DFT results

When a (110) film of CaMgY2 (about 8 Å thick (on the ordered crystal's own axes), with Sr for the outermost Ca) is calculated with DFT-r2SCAN, the workfunction is 2.9 eV.
When an ultrathin sheet of NiTeS is calculated with r2SCAN+rVV10 (remark: doubtful), the workfunction is 4.5 eV.
We ran DFT-HSE06 on a (100) film of Ta4Cr (about 7 Å thick ({210} on the underlying cubic axes)) and found that its workfunction is 4.0 eV.
We ran optPBE-vdW on a (11-20) slab of Zr2AlN [R-3m] (9.6 Å film) and found that its workfunction is 3.5 eV.
We ran DFT-r2SCAN on a (110) thin film of MoMn2Al (about 8 Å thick) (remark: doubtful) and found that its workfunction is 4.7 eV.
We ran DFT-r2SCAN on a (001) slab of NpN [Fm-3m] (4.8 Å film) and found that its workfunction is 2.9 eV.
We ran DFT (LDA) on a (100) slab of SnPtO4 [Cmmm] (9.8 Å film) and found that its workfunction is 7.5 eV.
We ran DFT-HSE06 on a (010) thin film of CaNiAl (about 8 Å thick (on the ordered crystal's own axes), with Pt for the outermost Ni) and found that its workfunction is 3.1 eV.
When a (11-20) slab of Zr4GeC2As [P-6m2] (8.4 Å film) is calculated with HSE03, the workfunction is 3.5 eV.
We ran DFT-PBEsol on a (11-20) slab of PdSe [R3m] (5.3 Å film) and found that its workfunction is 5.2 eV.
We ran DFT-HSE06 on a (100) slab of CaPtCuGa2 [P4/nmm] (6.4 Å film) (remark: doubtful) and found that its workfunction is 3.9 eV.
When a (110) slab of MgYPt2 [Fm-3m] (7.0 Å film) is calculated with DFT (LDA) (remark: doubtful), the workfunction is 3.6 eV.
When the (110) surface of NbAuAl [I4mm] (8.4 Å film) is calculated with WC, the workfunction is 4.3 eV.
When the (110) surface of Hf2NbGa [P4/mmm] (7.3 Å film) is calculated with DFT-PBEsol, the workfunction is 4.5 eV.
When a (110) slab of MnNi2Ga3 [P4/mmm] (7.7 Å film) is calculated with DFT-HSE06, the workfunction is 4.6 eV.
When a (010) thin film of Y2CuTe (about 11 Å thick (on the ordered crystal's own axes), with S for the outermost Te) is calculated with DFT-r2SCAN, the workfunction is 2.8 eV.